Simulation summary

NiAuSn6 (R-3) was studied in HSE06, where its electronic density of states near the Fermi level (within about 0.2 eV) equals 0.295 states/eV per atom.

Within rMS-RPBEl, ScNbCu4Ga2 (P4/mmm, no. 123) is found to have an electronic density of states near the Fermi level (within about 0.2 eV) of 0.644 states/eV per atom.